First-principles data

GW (G0W0@PBE) predicts that cubic barium titanate (-1% biaxial strain in the (111) plane) has a theoretical band gap of 3.04 eV. In the lab, unstrained BaTiO3 (Pm-3m) shows a band gap of 3.41 eV (thermal gap from high-temperature equilibrium conductivity (above 600 C), conductivity minimum vs PO2).
HSE06@PBE gives trigonal cadmium zinc sulfide (CdZnS₂) (P3m1) (+2% uniaxial strain along [0001], other dimensions held) a theoretical band gap of 2.30 eV.
HSE predicts that orthorhombic SnSi₂O₆ (C222) has a theoretical band gap of 5.13 eV.
GGA-PBEsol gives trigonal MnCoSeTe (P3m1) (+0.5% uniaxial strain along [0001]) a theoretical band gap of 0.00 eV.
LDA (VWN) predicts that trigonal TaV₂MoCN₃ (P3m1) (+2.4% biaxial strain in the (0001) plane) has a theoretical band gap of 0.00 eV.
HSE06@PBE predicts that CaSO4 (F-43m) (+1% uniaxial strain along [001]) has a theoretical band gap of 6.68 eV.
AM05 predicts that a sheet of ScSnSbS₄ has a theoretical band gap of 1.07 eV.
revPBE predicts that tetragonal strontium aluminum titanium oxide (SrAl₂TiO₆) (P4/mmm) (on the lattice of BaAl2TiO6) has a theoretical band gap of 0.39 eV.